Simulation summary

K4V2O7 [C2/m] / r2SCAN / distance to the next valence band 0.07 eV
orthorhombic AcPmS3 [Pnma] / r2SCAN+rVV10 / distance to the next valence band 0.00 eV
rhombohedral NaRb3Cs4F8 [R-3m] / r2SCAN / distance to the next valence band 0.00 eV
triclinic C18H36I20N4 [P-1] / r2SCAN+rVV10 / distance to the next valence band 0.00 eV
tetragonal HgAgLiI4 [I-4] / r2SCAN+rVV10 / distance to the next valence band 0.00 eV
monoclinic LiK2PO4 [C2/m] / r2SCAN / distance to the next valence band 0.06 eV
Rb2ThF6 [P-62m] / r2SCAN / distance to the next valence band 0.00 eV
monoclinic Cd4SiS6 [Cc] / r2SCAN / distance to the next valence band 0.00 eV
Tl3Sm2BiSe6 [C2/m] / r2SCAN+rVV10 / distance to the next valence band 1.04 eV
LaAu3F12 [R-3c] / r2SCAN / distance to the next valence band 0.00 eV
BiTeCl [P63mc] / r2SCAN+rVV10 / distance to the next valence band 0.45 eV
K2HoScS4 [P2/m] / r2SCAN / distance to the next valence band 0.01 eV